Computed values

Crystal & Space group & Method & Optical absorption per unit volume of a small spherical particle in water between 400 and 700 nm [μm²/μm³] & Optical absorption per unit volume of a small spherical particle in water between 700 and 1350 nm [μm²/μm³] \\
\hline
Hf4Ni3Pt & Pmm2 & r²SCAN & 16 & 5.0 \\